Computed values

[PET-OMat-S (machine-learned potential)] Sr₂SbSnP (P2₁/m, #11): volume = 34.2 Å³ per atom
[PBEsol] Fe3Pd5 (P4/mmm), (110) surface, 9.6 Å film: workfunction = 4.83 eV
[rev-vdW-DF2] TiCo2NiSi5 (P3m1), Nb substituting for Ti, 1 in 4: DOS within ~0.4 eV of EF = 0.401 states/eV per atom
[HSE06] GaBiO₃(0 0 1) surface (P2₁/c, #14), 15.1 Å thick: specific surface energy = 0.40 J m⁻²